DFT results

Within DFT (PBE), C40 TaGe2 is found to have a heat of formation of -0.23 eV per atom.

ZrTi3Si4 [Pmmm] was studied in TPSS (remark: doubtful: it includes the strain energy of another functional's geometry), where its heat of formation equals -0.57 eV per atom.

Within DFT (PBEsol), rhombohedral CdHgTe2 (cadmium mercury telluride) [#160] is found to have a heat of formation of -0.27 eV per atom.

Pb4MgSnTe6 [P-3m1] was studied in DFT (PBE), where its heat of formation equals -0.45 eV per atom.

Within DFT (PBE), monoclinic PtCoGeSi [#4] is found to have a heat of formation of -0.29 eV per atom.

Within DFT (PBE), Gd2SSe2 [P-6m2] is found to have a heat of formation of -1.71 eV per atom.

orthorhombic NaFeTlO3 (sodium iron thallium oxide) [#70] was studied in PBE+U, where its heat of formation equals -1.39 eV per atom.

rhombohedral BePbSTe [#160] was studied in DFT-LDA (remark: doubtful: it includes the strain energy of another functional's geometry), where its heat of formation equals -0.50 eV per atom.